Simulation summary

We ran harmonic transition-state theory on optB88-vdW//rev-vdW-DF2 on CH₃CH₂I* dissociation to C₂H₅* and I* on the Rh(111) surface with 1.9 preadsorbed EtCp ligands per nm² (1.57 nm² cell) (remark: the same calculation in rev-vdW-DF2 missed its lab check on clean surfaces' barriers) and found that its lg(k_fwd/s⁻¹) at 200 °C is 10.0, its lg(k_fwd/s⁻¹) at 300 °C is 10.6, its lg(k_fwd/s⁻¹) at 400 °C is 11.0 and its log10 of the reverse rate constant in s⁻¹ at 300 °C, per site at unit coverages is 0.0. We ran harmonic transition-state theory on optB88-vdW//rev-vdW-DF2 on the reaction Ir(acac)3* → Ir(CH3C(O)CC(CH3)O)(acac)2* + H* on Ir(211) precovered with 5.5 H per nm² (1.82 nm² cell, acac: acetylacetonate) (remark: the same calculation in rev-vdW-DF2 missed its lab check on clean surfaces' barriers; may be too fast, as any rise to the separated fragments isn't counted) and found that its lg(k_fwd/s⁻¹) at 200 °C is 4.2, its lg(k_fwd/s⁻¹) at 300 °C is 5.9 and its lg(k_fwd/s⁻¹) at 400 °C is 7.0. When the reaction Ru(PhEt)(chd)* → Ru(cyclo[CH2CHCHCHCHCH])(PhEt)* + H* on Ru(10-15) precovered with 11.8 H per nm² (1.69 nm² cell, PhEt: ethylbenzene, chd: 1,3-cyclohexadiene) is calculated with harmonic transition-state theory on rev-vdW-DF2 (remark: this method missed its lab check on clean surfaces' barriers; an adsorbate's ring lies on the surface, and has nearly left its metal; the barrier may be too low, as DFT didn't follow the whole path; may be too fast, as any rise to the separated fragments isn't counted), the lg(k_fwd/s⁻¹) at 200 °C is 9.6, the lg(k_fwd/s⁻¹) at 300 °C is 10.1 and the lg(k_fwd/s⁻¹) at 400 °C is 10.5.